Calculated properties

Within r2SCAN+D3(BJ), ordered ZnTe₀.₂₅Se₀.₇₅ in #215 (pressurized to 4 GPa) is found to have a CBM effective mass of 0.15 m0. ordered Hf₀.₇₅Ti₀.₂₅S₂ in #10 was studied in PBE+D3(BJ) (remark: doubtful), where its CBM effective mass equals 0.58 m0. Within GFN1-xTB (tight binding), TiO2(B) in C2/m (-0.75% uniaxial strain along [010]) (remark: doubtful) is found to have a CBM effective mass of 2.42 m0. Measurements on unstrained TiO2 (anatase, I41/amd) find an electron mass of 1 m_e (single crystal). Within GFN1-xTB (tight binding), ordered W₀.₅Mo₀.₅Se₁.₇₅Te₀.₂₅ in #156 is found to have a CBM effective mass of 0.84 m0. Y₃In₅N₈ in #35 was studied in LDA, where its CBM effective mass equals 0.18 m0. YNbO₄ in #65 (pressurized to 1.5 GPa) was studied in PBE, where its CBM effective mass equals 0.86 m0. CsLuC₂O₆ in #15 (pressurized to 20 GPa) was studied in PBEsol, where its CBM effective mass equals 1.39 m0. Within GFN1-xTB (tight binding), ordered W₀.₅Mo₀.₅S₀.₅Se₁.₅ in #156 (remark: doubtful: it relaxed to a cell whose proportions differ from the given one's by over 8%) is found to have a CBM effective mass of 0.84 m0.